Simulation summary

Formula & Space group & Theory & Bulk modulus K [GPa] \\
\hline
Ga1 Li1 Se2 & Pna2₁ & r2SCAN & 39 \\